Calculated properties

formula & functional & remark & result \\
\hline
cubic ScAl$_3$(100) grown on cubic NaBr(100) & r2SCAN+rVV10 & this method failed a lab check: work of separation & work of separation per unit area 0.763 J m-2 \\
Fm-3m CdO(100) on Pm-3m LaAlO3(100) & r2SCAN+rVV10 & - & work of separation per unit area 1.55 J m-2; shortest interatomic distance across the interface 1.89 Å; interface dipole (ID) -1.63 eV \\
hexagonal CdS(0001)B grown on monoclinic Bi$_2$Se$_3$O$_{10}$(100), coincidence cell 2 & r2SCAN+rVV10 & - & work of separation per unit area 0.630 J m-2; shortest interatomic distance across the interface 2.36 Å; interface dipole (ID) 0.211 eV \\
trigonal La$_2$O$_2$S(0001) grown on rhombohedral LaSb$_5$O$_{12}$(10$\bar{1}$1) & r2SCAN+rVV10 & - & work of separation per unit area 0.637 J m-2; shortest interatomic distance across the interface 1.88 Å; interface dipole (ID) -1.36 eV \\
cubic RbBr(100) grown on rhombohedral GaBO$_3$(10$\bar{1}$4) & r2SCAN+rVV10 & - & work of separation per unit area 0.325 J m-2; shortest interatomic distance across the interface 2.78 Å; interface dipole (ID) -1.31 eV \\
orthorhombic LaInO$_3$(110) grown on orthorhombic GdScO$_3$(110), coincidence cell 4 & r2SCAN+rVV10 & - & work of separation per unit area 3.83 J m-2; shortest interatomic distance across the interface 2.08 Å; interface dipole (ID) -0.409 eV \\
tetragonal Cs$_2$HgO$_2$(110) grown on cubic SiGe(110) & r2SCAN+rVV10 & - & work of separation per unit area 0.807 J m-2; shortest interatomic distance across the interface 1.68 Å; interface dipole (ID) -2.83 eV \\
cubic NaBr(100) grown on cubic BaSnO$_3$(100), coincidence cell 2 & r2SCAN+rVV10 & - & work of separation per unit area 0.433 J m-2; shortest interatomic distance across the interface 2.50 Å; interface dipole (ID) 0.00759 eV \\